Task: estimate the PBEsol (partly with r²SCAN force constants) + T-matrix and Boltzmann transport result for a Re_Si center in 4H-SiC (4H, Si(h) site, charge state +1, 2 unpaired electrons, free-carrier scattering neglected, defect concentration 1×10²⁰ cm⁻³, directionally averaged) (remark: the same calculation in r2SCAN missed its lab check on dopants that give free carriers; leaves out scattering by the defect's spin or reorientation; from a small supercell, whose images affect the defect strongly).
Answer: lattice thermal conductivity at 300 K (with only the defect's mass change) 132 W/(m K)